Simulation summary

Task: estimate the r2SCAN+rVV10 on rescaled rev-vdW-DF2 geometries result for substitutional Ti at a site 3.6 Å below the Cu(100) surface (remark: the same calculation in rev-vdW-DF2 missed its lab check on pure metals).
Answer: E$_{sub}$ (Ti replacing Cu, solid Ti and Cu as references) 0.26 eV and energy of segregation from the corresponding site 5.4 Å deep to this site (negative if favorable) 0.09 eV

Task: estimate the ωB97M(2)//PBE0-D3(BJ) result for the gas-phase reaction GaH2(OEt) → GaH2 + OEt (remark: not checked against measurements).
Answer: bond dissociation energy at 298 K (as an enthalpy) 399.9 kJ mol⁻¹

Q: What does HSE06//r2SCAN+rVV10 give for wurtzite-phase ZnO(0001), hydroxylated at 5.6 bridging OH per nm², with a subsequently adsorbed load of 0.9 HCl per nm² (A = 1.08 nm² per surface cell) (remark: a rebuilt layer, which a real surface needn't reach; the polar slab has an unscreened field)?
A: The valence band maximum of the slab relative to vacuum is -6.40 eV and the conduction band minimum of the slab relative to vacuum is -3.45 eV.

Task: estimate the HSE06 on r2SCAN geometries result for a Ga atom (bonded to 4 O; 3.77 Å from the defect) at interstitial H (charge -1; as H on metal; nearest metals Ga at 1.6 Å, Ga at 2.5 Å, In at 2.7 Å, Ga at 3.2 Å and Ga at 3.8 Å) in amorphous InGaZnO4 of low density (5.24 g/cm³) (remark: such values missed their lab check; a learned potential made the glass; usually not the lowest form at this charge).
Answer: ⁷¹Ga QCC (C_Q) 14.7 MHz

Task: estimate the HSE06-D3(BJ)//r2SCAN+rVV10 result for the reaction Mo(MeCp)(CO)2(NO) → Mo(MeCp)(CO)(NO)* + CO (Mo(MeCp)(CO)2(NO) = dicarbonyl(methylcyclopentadienyl)(nitrosyl)molybdenum) at a full inhibitor layer of acetic acid (bound by AcOH + OH* → C2H3O2* + H2O; 5.4 per nm²), less one molecule per cell, on amorphous Al$_2$O$_3$ with 7.2 OH/nm² (slab cell with a surface area of 1.11 nm²) (remark: not checked against measurements; one patch of a glass that a learned potential made; the reference layer relaxed to a lower form; the slab has a lower form).
Answer: energy of the transition state with respect to the separated reactants 2.25 eV, activation barrier from the adsorbed state 3.22 eV, ΔE$_{TS}$, inhibited minus uninhibited surface, each at its best site 2.13 eV, ΔE$_r$ for forming the adsorbed products from the non-interacting reactants 1.10 eV and E(separated products) − E(separated reactants) 1.29 eV

Q: What does HSE06 on r2SCAN geometries give for an O atom (bonded to 2 Ga and 1 Zn; 3.10 Å from the defect) at interstitial H (charge +1; as a hydroxyl; nearest metals Zn at 2.3 Å, Ga at 2.4 Å, Zn at 2.6 Å, Zn at 2.8 Å and Ga at 3.1 Å) in amorphous Ga-Zn mixed oxide with a molar Ga-to-Zn ratio of 2:1 (remark: such values missed their lab check; a learned potential made the glass)?
A: The ¹⁷O QCC (C_Q) is 5.01 MHz.

Q: What does rev-vdW-DF2 give for SiH/C54-TiSi$_2$(111) (Si-terminated, Si precoverage 17.6 nm⁻²) (lateral cell area: 1.36 nm²) (remark: the surface itself rearranges; the layer rearranges into a lower form than its reference; an adsorbed state may be short-lived; the layer has a lower arrangement that the search missed; the search may have missed a lower arrangement of the layer)?
A: The shortest Si(adsorbate)–Si(surface) bond length is 2.35 angstrom and the d_Si–H of the adsorbed species is 1.50 angstrom.

Q: What does B3LYP-D4/C-PCM with no outer waters give for aqueous [Sb(H2SiO4)(OH)2(H2O)]⁻ (seesaw, singlet, ligand bound by 1 O, protonated at O ×2; ligand, in any protonation state: silicate)?
A: The Sb–O(ligand) bond length is 2.001 angstrom, the shortest antimony–hydroxide bond length is 2.024 angstrom, the maximum Sb–O bond length to a hydroxide ligand is 2.047 angstrom and the Sb–O distance to the aqua ligand is 2.696 angstrom.

Task: estimate the optB88-vdW//rev-vdW-DF2 result for CH$_3$CHCHC(CH$_3$)O(ads) → CH$_3$CCHC(CH$_3$)O(ads) + H(ads) on CoSi(100) with mixed Co/Si termination (remark: not checked against measurements).
Answer: reaction energy with each species adsorbed separately 0.68 eV

Task: estimate the optB88-vdW on rev-vdW-DF2 geometries result for an ordered monolayer of the phosphonic acid C4H11O3P (R-PO(OH)2 → RPO3H* + ½ H2, R = butyl) on bare W(110) (3.54 molecules per nm², 1 per cell) (remark: not checked against measurements).
Answer: SAM formation energy per molecule vs the unfunctionalized surface and gas-phase precursor (negative if exothermic) -3.16 eV

Task: estimate the DD-PBE0 on HSE06 geometries result for a pair made of a F-for-O substitution and an O-site vacancy in monoclinic ZrO$_2$ in No. 14 (S = 1/2 center of charge 0 and roughly C1 symmetry, on one O site coordinated by 4 Zr at 2.21 Å on average and another by 3 Zr at 2.09 Å on average).
Answer: integrated spin density summed over all F sites 0.04 electrons, integrated spin density summed over all O sites 0.23 electrons and integrated spin density summed over all Zr sites 0.73 electrons

Q: What does PBEsol on r2SCAN+rVV10 geometries give for a shorted capacitor of polar (Pca21) Hf0.5Zr0.5O2 (111) between Rh(111) electrodes (6 cation planes thick, ordered alloy, fcc Rh strained to fit the film, abrupt single-domain model, polarization counted from cubic fluorite, polarized from bottom to top, with one O vacancy just under cation plane 2 from the bottom (by its place in the cubic fluorite), on a site that is threefold in the bulk, one per 45 Å², neutral cell) (remark: not checked against measurements; the defect is spread over several sites)?
A: The vacancy formation energy E$_f$ (O$_2$ reference at 0 K, no correction) is 4.19 eV.

Task: estimate the r2SCAN+rVV10//rev-vdW-DF2 result for adsorbed H$_2$ on Ru(0001) with preadsorbed O at 11.8 atoms/nm² (lateral cell area: 1.02 nm²) (remark: a rough estimate, and no saddle).
Answer: energy barrier for the molecule to penetrate the adlayer, relative to the gas phase 0.14 eV

Q: What does r2SCAN-D4//ωB97X-D3(BJ) give for the gas-phase dissociative electron attachment e⁻ + MgCpBr → MgCp + Br⁻ (remark: not checked against measurements)?
A: The 0 K thermochemical threshold energy is 0.93 eV.

Task: estimate the binary-encounter-Bethe (BEB) theory on Hartree-Fock orbitals with an ωB97M-V threshold result for gaseous WOCl4 (name: tetrachlorooxotungsten) (remark: not checked against measurements; Hartree-Fock's electronic state may differ from DFT's).
Answer: total electron impact ionisation cross-section at 12 eV 0.0822 Å², total electron impact ionisation cross-section at 15 eV 1.16 Å², total electron impact ionisation cross-section at 20 eV 4.84 Å², total electron impact ionisation cross-section at 30 eV 10.3 Å², total electron impact ionisation cross-section at 50 eV 15.0 Å² and total electron impact ionisation cross-section at 70 eV 16.1 Å²

Q: What does r2SCAN on HSE06 geometries give for a carbon–silicon divacancy in 4H-SiC (4H polytype, charge -3, spin 1/2, on the hexagonal site of C and the quasi-cubic site of Si, about Cs symmetry, nucleus: Si with 3 C at 1.87 to 1.90 Å, with the most spin) (remark: the isotropic part lacks core polarization)?
A: The ²⁹Si isotropic hf coupling (A$_{xx}$ + A$_{yy}$ + A$_{zz}$)/3 is -458 MHz and the axial component b of the ²⁹Si hyperfine tensor (A∥ = a + 2b) is -49.3 MHz.

Task: estimate the HSE06+D3(BJ)//r2SCAN+rVV10 result for a single W adatom on α-cristobalite SiO2(101) with 4.9 single silanols per nm² (unreacted with the surface) (remark: the same calculation in r2SCAN+rVV10 missed its lab check; rests on an intact structure that is metastable against reacting with the surface).
Answer: single-atom adsorption strength relative to the gas-phase atom (higher = more strongly bound) 0.39 eV

Task: estimate the rev-vdW-DF2 result for Ni(CH3N(CH3)CHCH(CH3)O)(dmap) adsorbed on Si-terminated NiSi2(111) (dmap: 1-dimethylamino-2-propoxide) (remark: this method missed its lab check).
Answer: formation energy E$_f$ with respect to solid nickel and gaseous CH$_4$, H$_2$O, NH$_3$ and H$_2$ 7.06 eV

Task: estimate the PBE0-D3(BJ)//ωB97X-D3(BJ) result for the gas-phase dissociative ionization e⁻ + Mo(SiH3)F5 → MoF5⁺ + SiH3 + 2 e⁻ (remark: not checked against measurements).
Answer: 0 K thermochemical threshold energy 10.96 eV

Task: estimate the HSE06 ΔSCF on r2SCAN geometries result for Li on Hf's site in monoclinic HfO2 in P21/c (charge -1, atom: Li with 5 O at 1.94 to 2.30 Å, part of the defect) (remark: such values missed their lab check, which had only other elements).
Answer: Li 1s core-level binding energy shift relative to substitutional Li on the Hf site in charge state -3 0.53 eV

Task: estimate the r2SCAN+rVV10 result for one Sb atom on suspended single-layer 1H-WSe$_2$ with one O substituting for Se on the upper side (remark: this method missed its lab check).
Answer: binding energy at the most stable site, relative to the free atom (positive = bound) 0.39 eV, energy of the transition state for crossing the sheet, with the free atom as zero 4.92 eV, ΔE at the most stable site vs. bulk Sb 2.40 eV, transition-state energy for passing through the sheet, relative to bulk Sb 7.71 eV, energy at the global minimum site vs. adatom on the pristine sheet -0.14 eV and energy at the top of the pass-through path measured from the adatom state on the pristine monolayer 5.17 eV

Q: What does PBEsol ΔSCF on r2SCAN+rVV10 geometries give for a surface Co atom (bonded to 9 Co, and to 2 C and O of the adsorbate; 0.1 Å above the adsorbate-free surface's top heavy atom) beside intact adsorbed acetylacetone (enol) on bare Co(0001) (coverage 1.19 per nm²) (remark: its lab check passed, but had no case like this; about the mean of a spin-split line)?
A: The Co 2p3/2 binding energy shift relative to the substrate peak is -0.15 eV.

Q: What does ωB97M-V//ωB97X-D3(BJ) give for the gas-phase reaction CH3CH2OH + Si(NH2)(OSiH3)3 → NH3 + Si(OSiH3)3(OCH2CH3) (second reactant: a molecular model of an amino group on oxide; surface modeled: silicon oxynitride) (remark: not checked against measurements)?
A: The activation enthalpy ΔH‡ at 298 K for the singlet pathway from isolated reactants is 56.0 kJ mol⁻¹.

Task: estimate the RPBE//rev-vdW-DF2 result for adsorbed CHC on Si-terminated Mo$_5$Si$_3$(110) (remark: the same calculation in rev-vdW-DF2 missed its lab check).
Answer: energy of formation from CH$_4$(g) and H$_2$(g) 3.45 eV

Task: estimate the ωB97M-V//ωB97X-D3(BJ) result for gaseous CrO3 (name: chromium trioxide) (remark: spin-contaminated).
Answer: O 2p contribution to the hole orbital after ionisation without geometry relaxation 99 % and root-mean-square radius of the orbital emptied on vertical ionisation 1.6 angstrom

Task: estimate the HSE result for a Si dangling bond (backed by two Si and one O) near the interface of SiO2 on Si(001) under 1.5% biaxial compression (depth in Si = 0.8 Å, relative to interface 2) (remark: one site in one model; one charge is only metastable; this method failed its lab check).
Answer: vertical transition level relative to the Si valence band maximum, q = -1 → 0 0.79 eV, lattice relaxation energy following the vertical -1 → 0 transition 0.36 eV and total mass-weighted displacement, 0/-1 6.2 amu^½ Å

Q: What does GGA-PBEsol give for Er-doped rocksalt GaN with 8.33% of the cation sites substituted (zero stress, one Ga$_{44}$Er$_4$N$_{48}$ special quasirandom structure (SQS)) (remark: the same calculation in r2SCAN+rVV10 missed its lab check)?
A: The energy relative to the wurtzite-type (B4) structure is 713.4 meV per formula unit.

Task: estimate the r2SCAN+rVV10 result for ZB AlN containing 25% ytterbium (cation basis) (zero stress, one Al$_{36}$Yb$_{12}$N$_{48}$ special quasirandom structure (SQS)) (remark: not checked against measurements).
Answer: a 4.556 angstrom

Q: What does DFT-LDA give for polar orthorhombic Hf$_{0.5}$Zr$_{0.5}$O$_2$ (space group 29) with a cation-site Ti fraction of 6.25% (ε = -3% (biaxial), (111) film, Hf$_{15}$Zr$_{15}$Ti$_2$O$_{64}$ SQS supercell, uniform P reversal along the tetragonal-mediated path) (remark: not checked against measurements)?
A: The ΔE$_{sw}$ (switching barrier) is 32.8 meV per formula unit, the energy of the switched state referenced to the as-built state, dopants staying on the same sites is -1.4 meV per formula unit and the half the switched polarization along c is 63.2 μC/cm².

Task: estimate the LDA on PBEsol geometries result for randomly placed Al vacancies in Al3Ti in I4/mmm (D022 structure, 12.0 per 100 lattice sites, or 16% of the Al sites) (remark: the lattice partly rebuilt itself on relaxing; a cell changed shape, which a film might not allow; not fully relaxed).
Answer: g(E$_F$), electronic density of states per atom at the Fermi level 0.68 states/(eV atom)

Task: estimate the RPBE on rescaled r2SCAN geometries result for an unsupported nanowire of diameter 0.43 nm with its axis along [110], made of ZrN in No. 225 (4-atom Zr$_2$N$_2$ repeat unit).
Answer: largest local magnetic moment on any atom 0.32 μB, algebraically smallest magnetic moment on any atom (largest moment defined as positive) -0.02 μB and Σμ_i over all atoms in the 4-atom cell 0.60 μB

Task: estimate the binary-encounter-Bethe (BEB) theory on Hartree-Fock orbitals with an ωB97M-V threshold result for gaseous InCl(OH) (name: chloro(hydroxo)indium) (remark: not checked against measurements).
Answer: peak electron-impact total ionization cross section (TICS) 8.74 Å² and electron energy at which the ionization cross section peaks 80 eV